First-principles data

Calculations on CoPdTi₄ in P4/mmm, tetragonal with r2SCAN yield a magnetic moment of 0.1 μ_B/atom.
Calculations on Co₄NiPt₅ in P4/mmm, tetragonal with HSE06 (remark: doubtful: the cells may be in different spin or electronic states, so their differences needn't come from the stated change) yield a magnetic moment of 1.2 μ_B/atom.
With r²SCAN+rVV10, we obtain for the (110) surface of MgVCo2 in P4/mmm (8.1 Å film) (remark: doubtful) a magnetic moment of 0.3 μ_B/atom.
With HSE06, we obtain for Na3Li2RuO4 in C2 a magnetic moment of 0.3 μ_B/atom.
With PBEsol, we obtain for a (001) film of AuNi (slab thickness of about 14 Å) a magnetic moment of 0.3 μ_B/atom.
Calculations on the (0 0 1) facet of CuNi₂ in C2/c, monoclinic (thickness t = 4.0 Å) with r²SCAN+rVV10 yield a magnetic moment of 0.5 μ_B/atom.
With PBEsol, we obtain for the (1 0 0) facet of AgInTi in C2/m, monoclinic (thickness t = 7.1 Å) a magnetic moment of 0.3 μ_B/atom.
With PBEsol, we obtain for NiPt₂ in I4/mmm, tetragonal a magnetic moment of 0.4 μ_B/atom.
With HSE06, we obtain for a (010) film of Ag₂Cu₂O₆Te (roughly 9 angstroms thick, using the ordered phase's crystallographic axes, outermost copper atoms replaced by cobalt) a magnetic moment of 0.4 μ_B/atom.
Calculations on the (1 1 0) facet of Ni₂SnU in Fm3̄m, cubic (thickness t = 4.5 Å) with LDA yield a magnetic moment of 0.4 μ_B/atom.
Calculations on the (110) surface of Mn2FeAl3 in P4/mmm (8.0 Å film) with PBEsol yield a magnetic moment of 1.0 μ_B/atom.
Calculations on the (1 0 0) facet of Co₃Mo in Pmmn, orthorhombic (thickness t = 6.0 Å) with optB88-vdW yield a magnetic moment of 0.5 μ_B/atom.